First-principles data

Si3Ge (P-4m2) with Bi on 1.56% of the Ge sites (1.9×10²⁰ cm⁻³), ordered alloy, periodic array of neutral dopants, at the undoped r2SCAN lattice, site symmetry -42m / r2SCAN (remark: not checked against measurements) / ⟨d_NN⟩ around Bi 2.634 Å / Bi offset from the regular lattice position 0.00 Å / avg. NN bond length of the replaced host atom (undoped) 2.396 Å